Calculated properties

formula; symmetry; case; functional; min. optical phonon freq. at Γ (imag. as negative) [cm⁻¹]
Pt3Se4Te2; P3m1, no. 156; +1.6% uniaxial strain along [11-20]; r2SCAN+D3(BJ); 30.49